Computed values

Task: estimate the r2SCAN+rVV10 result for PAsO4 (Pnma, No. 62) (biaxially strained by -2.4% in the (001) plane).
Answer: frequency of the lowest Γ-point optical mode (negative values denote imaginary frequencies) 49.34 cm⁻¹

Q: What does EAM (force field) give for Fe12Pt3Pd (I4/mmm)?
A: The frequency of the lowest Γ-point optical mode (negative values denote imaginary frequencies) is 71.10 cm⁻¹.

Q: What does PBE give for SnSi3 (R3m, No. 160)?
A: The frequency of the lowest Γ-point optical mode (negative values denote imaginary frequencies) is 77.00 cm⁻¹.

Task: estimate the LDA result for FeSbAs (Pmn2_1, No. 31) (biaxially strained by +1% in the (001) plane).
Answer: frequency of the lowest Γ-point optical mode (negative values denote imaginary frequencies) 94.26 cm⁻¹

Q: What does MACE-MPA-0+D3(BJ) (machine-learned potential) give for Cd2AsBr (P3m1, No. 156)?
A: The frequency of the lowest Γ-point optical mode (negative values denote imaginary frequencies) is 25.72 cm⁻¹.

Q: What does PET-OMat-S (machine-learned potential) give for Ag3PbP7 (P2_1/m, No. 11)?
A: The frequency of the lowest Γ-point optical mode (negative values denote imaginary frequencies) is 35.33 cm⁻¹.

Task: estimate the PBEsol result for wurtzite InP (P6_3mc, No. 186) (uniaxial [1-100] strain of +1.6%, laterally clamped).
Answer: frequency of the lowest Γ-point optical mode (negative values denote imaginary frequencies) 53.16 cm⁻¹

Q: What does PBEsol give for Cd3Se2Te (P3m1) (+3% biaxial strain in the (0001) plane)?
A: The frequency of the lowest Γ-point optical mode (negative values denote imaginary frequencies) is 28.05 cm⁻¹.